## cubic WO₃ (space group Pm-3m), +1.6% uniaxial strain parallel to [001]
PBEsol results
remark: without LO-TO splitting
highest zone-center phonon: 576 cm-1

## Er4GdAl15 (space group R-3m)
PBE+U results
formation energy: -0.42 eV/atom